First-principles data

Compound	Space group	Case	Theory	Computed band gap [eV]
SnSiO4	C2221	(110) surface, 5.3 Å film	PBE	2.61